Crystal; Symmetry; Theory; Theoretical band gap [eV]; lab value
orthorhombic BeBrCl; Cmc2₁; hybrid DFT (HSE06); 6.91; -
MgIn3AsTe4; Cm; DFT (PBE); 0.00; -
monoclinic osmium digermanide; C2/m; hybrid DFT (HSE06); 0.21; -
cubic Mg₂PdCd; Fm3̄m; DFT (r2SCAN); 0.00; -
LiScPd2; Fm-3m; DFT (r2SCAN); 0.00; -
B1 rubidium chloride; -; r2SCAN+rVV10; 5.53; band gap 8.3 eV
tetragonal NaAlSe₂; I4̄2d; hybrid DFT (HSE06); 3.67; -
Pb5Ta4O15; P-3m1; hybrid DFT (HSE06); 4.00; -